| crystal | space group | system | method | remark | formation energy [eV per atom] |
|---|---|---|---|---|---|
| TiNi5 | Cmmm | - | LDA | doubtful: it includes the strain energy of another functional's geometry | -0.32 |
| AgMnTiS4 | Imma | - | HSE06 | doubtful: it includes the strain energy of another functional's geometry | -0.94 |
| Ir8Ag | I4/mmm | - | SevenNet-l3i5 (machine-learned potential) | - | 0.13 |
| Sb4As2SeS2 | P-1 | P-1 order | PET-OMAD-S (machine-learned potential) | - | -0.09 |
| TaNbCN | C2 | - | SevenNet-l3i5 (machine-learned potential) | - | -0.80 |
| ordered NaBr0.5I0.5 | P4/mmm | - | PBEsol | - | -1.52 |
| Pt7Cu | Fm-3m | - | MACE-MPA-0 (machine-learned potential) | - | -0.07 |
| CoCu3 | P4/nmm | - | LDA | - | 0.05 |
| CaLaAu2Pb2 | P-3m1 | - | LDA | doubtful: it includes the strain energy of another functional's geometry | -0.67 |
| TaPt6Sb | P4/mmm | - | optB86b-vdW | doubtful: it includes the strain energy of another functional's geometry | -0.40 |
| 1T-platinum diselenide | - | - | PET-OMAD-S (machine-learned potential) | - | -0.41 |
| CoFe | P-3m1 | - | RPA@PBEsol | not the ground state; doubtful: it includes the strain energy of another functional's geometry | 0.13 |
| Ti3Au | P4/mmm | - | PBEsol | - | -0.26 |
| Rb3SbTe4 | I-43m | - | BEEF-vdW | - | -0.71 |
| FeSn5 | I4/mcm | - | PET-OMat-S (machine-learned potential) | - | 0.11 |
| V3Ta2Al | P4/mmm | - | optB88-vdW | doubtful: it includes the strain energy of another functional's geometry | -0.07 |
| NbV2CrN4 | Cmmm | - | PET-OMat-S (machine-learned potential) | - | -0.83 |
| InAl4PSb4 | I-4 | - | HSE06 | - | -0.33 |
| Pd5SnAs2 | Immm | - | optB86b-vdW | doubtful: it includes the strain energy of another functional's geometry | -0.35 |
| Mg2CdSnSe4 | Pmm2 | - | PBEsol | - | -0.82 |
| Ir3Rh3Pt2Al8 | C2/m | - | HSE06 | doubtful: it includes the strain energy of another functional's geometry | -1.20 |
| InSbSe2 | C2/m | - | MS2 | doubtful: it includes the strain energy of another functional's geometry | -0.33 |
| InGaAl5Sb7 | R3m | - | PET-OMAD-S (machine-learned potential) | - | -0.11 |
| Co4Rh5Zn | P4/mmm | - | LDA | doubtful: it includes the strain energy of another functional's geometry | 0.08 |